Computed values

triclinic TaMo5 [P-1]
functional: SOGGA
density of states N(E) averaged over approximately E_F ± 0.4 eV: 0.529 states/eV per atom

rhombohedral Cd7Se4Te3 [R3m]
functional: r²SCAN
density of states N(E) averaged over approximately E_F ± 0.4 eV: 0.225 states/eV per atom

orthorhombic YSc2Rh3Ni3In3 [Imm2]
functional: r²SCAN
density of states N(E) averaged over approximately E_F ± 0.4 eV: 0.625 states/eV per atom
ω_max(Γ) of the simulation cell: 243.6 cm^-1
energy of mixing ΔE_mix (reference states: ScRhNiIn and YRhNiIn, both in space group F-43m): 4.343 meV atom⁻¹

tetragonal CoNiP [P4/nmm]
functional: WC
remark: doubtful: the average over energy may be far from the value at the Fermi level itself, and can even change the other way
density of states N(E) averaged over approximately E_F ± 0.4 eV: 0.363 states/eV per atom

trigonal PbSi5C4Ge2 [P3m1]
functional: GGA-PBEsol
density of states N(E) averaged over approximately E_F ± 0.4 eV: 0.246 states/eV per atom

tetragonal Ta2Mn [I4/mcm]
functional: r2SCAN+rVV10
density of states N(E) averaged over approximately E_F ± 0.4 eV: 0.953 states/eV per atom
spin polarisation near the Fermi level: -5.14 %
maximum local spin moment: 1.950 Bohr magnetons

Pd3CuAg2O6 [P2/m], on the lattice of Pd3Ag2AuO6
functional: GGA-PBEsol
density of states N(E) averaged over approximately E_F ± 0.4 eV: 0.457 states/eV per atom

La4Ru4Si3Ge [I4mm]
functional: HSE
density of states N(E) averaged over approximately E_F ± 0.4 eV: 0.555 states/eV per atom

rhombohedral Ag6TeSe6 [R-3m]
functional: HSE
density of states N(E) averaged over approximately E_F ± 0.4 eV: 0.315 states/eV per atom

monoclinic Pt2Pd2CoNi3 [C2/m]
functional: GGA-PBEsol
density of states N(E) averaged over approximately E_F ± 0.4 eV: 1.405 states/eV per atom
spin polarisation near the Fermi level: -53.53 %
Hill-averaged shear modulus G_H: 97.69 GPa
E_Hill: 256.9 GPa
ω_max(Γ) of the simulation cell: 272.4 cm^-1
maximum local spin moment: 1.968 Bohr magnetons

Ti8Fe2ZnCd [I4/mmm], +1.5% uniaxial strain along [001]
functional: r²SCAN
density of states N(E) averaged over approximately E_F ± 0.4 eV: 0.712 states/eV per atom
energy relative to the unstrained structure: 1.128 meV atom⁻¹
uniaxial stress (tension positive): 1.428 GPa

MgNi2AsP [Fmm2]
functional: DFT-LDA
density of states N(E) averaged over approximately E_F ± 0.4 eV: 0.437 states/eV per atom

tetragonal MgZn3Zr4Rh4 [I4mm], under uniaxial strain of -1.6% in the [001] direction
functional: r²SCAN
density of states N(E) averaged over approximately E_F ± 0.4 eV: 0.586 states/eV per atom
energy relative to the unstrained structure: 1.793 meV atom⁻¹
uniaxial stress (tension positive): -2.249 GPa

tetragonal BaCa4Mg [P4/mmm]
functional: r2SCAN+SOC
density of states N(E) averaged over approximately E_F ± 0.4 eV: 1.092 states/eV per atom

tetragonal RhCu4 [I4/m]
functional: AM05
density of states N(E) averaged over approximately E_F ± 0.4 eV: 0.638 states/eV per atom

monoclinic Y2ScPt6Pd3 [C2/m], +1.5% equibiaxial strain in (010), other strain components zero
functional: GGA-PBEsol
density of states N(E) averaged over approximately E_F ± 0.4 eV: 0.701 states/eV per atom
energy relative to the unstrained structure: 9.474 meV atom⁻¹
mean in-plane stress σ_∥ (positive = tensile): 5.926 GPa

Sn2Se2S [Pm]
functional: r2SCAN+rVV10
density of states N(E) averaged over approximately E_F ± 0.4 eV: 0.359 states/eV per atom
ω_max(Γ) of the simulation cell: 259.0 cm^-1
energy of mixing ΔE_mix (reference states: Sn2Se3 and Sn2S3, both in space group R-3m): 4.702 meV atom⁻¹

hexagonal SrAu2Al3 [P6/mmm]
functional: HSE12
density of states N(E) averaged over approximately E_F ± 0.4 eV: 0.260 states/eV per atom
ω_max(Γ) of the simulation cell: 361.1 cm^-1

hexagonal Zr3Hf3Ge2Si [P-62m]
functional: r2SCAN+SOC
density of states N(E) averaged over approximately E_F ± 0.4 eV: 0.550 states/eV per atom

tetragonal MgY2ScN [P4/mmm]
functional: optB86b-vdW
density of states N(E) averaged over approximately E_F ± 0.4 eV: 0.727 states/eV per atom

triclinic BeZnPb2Sb2As2 [P1]
functional: optPBE-vdW
density of states N(E) averaged over approximately E_F ± 0.4 eV: 0.210 states/eV per atom

CoNiAu2Sn8 [I4/mmm]
functional: DFT-LDA
density of states N(E) averaged over approximately E_F ± 0.4 eV: 0.504 states/eV per atom

orthorhombic AgNbWAl9 [Fmm2]
functional: HSE
density of states N(E) averaged over approximately E_F ± 0.4 eV: 0.247 states/eV per atom

tetragonal PtAu [P4/mmm], SL with (m, n) = (1, 1)
functional: HSE
density of states N(E) averaged over approximately E_F ± 0.4 eV: 0.537 states/eV per atom